Al$_2$YLa (110) surface in P4/mmm, No. 123, slab thickness = 20.6 Å by r²SCAN+rVV10 -> E$_{surf}$ 1.2 J/m^2
CoAl3 in P42/mnm by PET-OMat-S (machine-learned potential) -> heat of formation -0.4 eV/atom; vs lab value: CoAl3 (phase not stated): formation enthalpy -36.4 kcal/mol, or -0.395 eV/atom (298 K)
Ag$_2$Pd$_9$Nb in P4/mmm, No. 123, neutral Ag-on-Pd antisite defect (site 2 of 4), 24-atom supercell, elemental reference states by SevenNet-l3i5 (machine-learned potential) -> E$_{form}$ -0.3 eV
Si$_3$C$_2$Ge in Pmn2$_1$, No. 31 by vdW-DF3-opt2 (remark: doubtful: it includes the strain energy of another functional's geometry) -> heat of formation 0.1 eV/atom